| crystal | space group | functional | result |
|---|---|---|---|
| Sc2TiN3 | Immm | r2SCAN, with independent particles | k (film, λ = 193 nm) 1.57; n_film(193 nm) 2.19; thickness needed to block 193 nm light to OD 3 67 nm |
| Sb₄O₅Cl₂ | P2₁/c | r2SCAN+rVV10 with the gap of HSE06, with independent particles | k (film, λ = 193 nm) 1.47; n_film(193 nm) 2.24 |
| MgAu2O3 | P6322 | r2SCAN with the gap of HSE06, with independent particles | k (film, λ = 193 nm) 1.84; n_film(193 nm) 1.56 |
| Ir₃Ga₂S₂ | R3̄m | r2SCAN+rVV10, with independent particles | k (film, λ = 193 nm) 1.97; n_film(193 nm) 1.71; thickness needed to block 193 nm light to OD 3 55 nm |
| Li2BaGeS4 | I-42m | r2SCAN with the gap of HSE06, with independent particles | k (film, λ = 193 nm) 1.09; n_film(193 nm) 2.88 |
| Mg₂PdO₄ | Cmmm | r2SCAN with the gap of HSE06, with independent particles | k (film, λ = 193 nm) 1.84; n_film(193 nm) 1.72 |
| Mn₂Ni₈Ga₃Al₂Si | R3̄m | r2SCAN, with independent particles | k (film, λ = 193 nm) 2.13; n_film(193 nm) 2.10; thickness needed to block 193 nm light to OD 3 49 nm |
| Cd₂ZnBr₆ | P3̄1m | r2SCAN with the gap of HSE06, with independent particles | k (film, λ = 193 nm) 1.02; n_film(193 nm) 2.53 |
| NiTi₂O₅ | Cmcm | r2SCAN+U with the gap of HSE06, with independent particles | k (film, λ = 193 nm) 1.09; n_film(193 nm) 2.19 |
| CaTi2O4 | Cmcm | r2SCAN, with independent particles | k (film, λ = 193 nm) 0.90; n_film(193 nm) 2.32 |
| TaWN | P4/nmm | r2SCAN, with independent particles | k (film, λ = 193 nm) 2.62; n_film(193 nm) 2.45; thickness needed to block 193 nm light to OD 3 39 nm |
| AlTeBr | Pnnm | r2SCAN+rVV10 with the gap of HSE06, with independent particles | k (film, λ = 193 nm) 1.91; n_film(193 nm) 2.09 |
| Li3Se4 | C2 | r2SCAN+rVV10 with the gap of HSE06, with independent particles | k (film, λ = 193 nm) 0.96; n_film(193 nm) 2.25 |
| La₈BiP₆S | Fm3̄m | r2SCAN, with independent particles | k (film, λ = 193 nm) 2.12; n_film(193 nm) 2.08; thickness needed to block 193 nm light to OD 3 50 nm |
| copper titanate | P1̄ | r2SCAN+U with the gap of HSE06, with independent particles | k (film, λ = 193 nm) 1.25; n_film(193 nm) 2.19 |
| SrGeN₂ | P2₁/c | r2SCAN with the gap of HSE06, with independent particles | k (film, λ = 193 nm) 1.14; n_film(193 nm) 2.73 |